Task: estimate the DFT-HSE06 result for Ba3BiO5 (P21/c).
Answer: theoretical Eg^dir 1.55 eV and theoretical band gap with SOC 0.75 eV

Task: estimate the DFT-r2SCAN result for monoclinic TiNb5C4 (titanium niobium carbide) (C2/m, no. 12).
Answer: ΔEf -0.66 eV per atom

Q: What does DFT-r2SCAN give for TaWCN (P-6)?
A: The mass density is 14.39 g/cm^3, the formation energy with respect to competing phases is 200 meV atom⁻¹, the energy of cohesion is 7.65 eV per atom and the total density of states (TDOS) at EF is 0.14 per eV per atom.

Task: estimate the B3LYP result for monoclinic Cu16PtSi7O24 (Pm, no. 6) (remark: the magnetic order is undecided).
Answer: net spin moment 0.04 μB/atom

Task: estimate the DFT-r2SCAN result for hexagonal intermetallic ErPt3Ga2 (0001) (P63/mmc, no. 194).
Answer: electron work function 4.71 eV

Q: What does r²SCAN+rVV10 give for hexagonal RbPt2IrSe6 (rubidium platinum iridium selenide) (P63/mcm, no. 193)?
A: The average volume per atom is 28.6 Å³ per atom.

Task: estimate the r²SCAN+U result for Bi7Ni3GaSiO24 (P2/c) (remark: the magnetic order is undecided).
Answer: net spin moment 0.00 μB/atom

Task: estimate the r²SCAN+rVV10 result for orthorhombic Nd2B2C2TeSe (Aea2, no. 41).
Answer: bulk modulus B 75 GPa

Q: What does DFT-r2SCAN give for orthorhombic intermetallic HfCu6Al6 (010) (Immm, no. 71)?
A: The r2SCAN E_ads(NH3, molecular) is -1.14 eV.

Task: estimate the DFT-r2SCAN result for the (118) surface of TaNi7P2 (I4/mmm) (no spin).
Answer: surface energy per unit area 1.69 J/m^2

Q: What does DFT-r2SCAN give for tetragonal intermetallic TiIr (P4/mmm, no. 123)?
A: The ΔEf is -0.93 eV per atom.

Task: estimate the DFT-r2SCAN result for rhombohedral Al17O24(AsO4) (R3, no. 146).
Answer: ΔEf -3.12 eV per atom